First-principles data

r2SCAN+U predicts that FrFeVF6 (Imma) has an unsigned quadrupole coupling constant (QCC) of V of 10.6 MHz and a highest nuclear quadrupole resonance frequency of vanadium of 2.26 MHz.
r²SCAN gives Pd<sub>2</sub>TiSn (P4/mmm, #123) a formation energy of -0.53 eV atom⁻¹.
HSE06 predicts that ordered Sn<sub>0.25</sub>Ge<sub>0.75</sub>Te (Pmmm, #47) has a computed band-gap energy (incl. SOC) of 0.00 eV.
r²SCAN gives Cs<sub>2</sub>UNb<sub>3</sub>O<sub>12</sub> (R-3m, #166) a computed bandgap of 0.00 eV.
r2SCAN+rVV10 gives La4Sb2N (I4/mmm) an interband ε<sub>2</sub> at 3 eV of 7.7 and an interband ε<sub>2</sub> at 5 eV of 8.6.
HSE06 predicts that SnGe<sub>6</sub>Se<sub>8</sub> (R-3, #148) has a computed minimum vertical gap between the valence and conduction bands of 0.95 eV, a computed band-gap energy (incl. SOC) of 0.86 eV and a computed SOC-corrected minimum direct gap of 0.94 eV.
r2SCAN+U+rVV10 gives CaMnInCl<sub>5</sub> (C2/c, #15) a paramagnetic Curie–Weiss temperature of -2.0 K.
r²SCAN gives Y2Cu7Ga3 (P2/m) a spectral width of the indefinite-permittivity range of 0.00 eV and an average interband dielectric loss factor ε″ over the 800–2500 nm band of 36.
r2SCAN+U shifted to the HSE06 gap gives Cs3U2Ge2O11 (P21/c) an E<sub>onset</sub> (direct absorption, α = 1/μm) of 4.74 eV, a computed energy difference ΔE (absorption onset minus band gap) of 1.63 eV, an E<sub>onset</sub> (direct absorption, α = 10/μm) of 5.04 eV, a direct optical absorption coefficient α at λ = 589 nm of 0.00 per μm and an ideal PCE at 0.5 μm absorber thickness (direct transitions only) of 0.1 %.
HSE06 gives Ni<sub>5</sub>SnS (P4/mmm, #123) a max abs(m) in Ni atomic spheres of 0.33 μB.
r2SCAN+U predicts that Cu<sub>2</sub>RhTeO<sub>6</sub> (P-1, #2) has a number of 3d electrons per copper atom in filled states of 9.5, a Cu 3d-band center vs. VBM (occupied states) of -2.84 eV, a number of 4d electrons per rhodium atom in filled states of 7.3, a Rh 4d-band center vs. VBM (occupied states) of -2.46 eV, a number of 5s electrons per tellurium atom in filled states of 0.8 and a Te 5s-band center vs. VBM (occupied states) of -10.35 eV.
r2SCAN+rVV10 shifted to the HSE06 gap gives Tl<sub>2</sub>BiAuCl<sub>6</sub> (P1, #1) a long-wavelength limit of the optical refractive index n<sub>∞</sub> of 2.12, an optical dielectric constant of 4.50, a RI at 589 nm of 2.21, a long-wavelength birefringence of 0.091, a birefringence Δn at 589 nm of 0.098 and a ν<sub>d</sub> of 17.